Computed values

antimony-doped R3m InGaZnO4 with a dopant concentration of 1.4×10²¹ cm⁻³ (11.1% of the zinc sites), crystal with separate Ga and Zn layers, neutral dopants in a periodic supercell, undoped r2SCAN lattice parameters, C_s site symmetry, without SOC by TASK on r2SCAN geometries (remark: the same calculation in HSE06 missed its lab check; another form is close in energy, and other methods may prefer it) -> band-filling shift of the absorption edge for as many electrons in the rigid bands of the dopant-free host 1.265 eV, optical effective mass m*_opt from rigidly filling the undoped host's conduction band with as many electrons 0.476 m_e, ħω_p (unscreened, undoped host in the RBA, equal electron density) 1.99 eV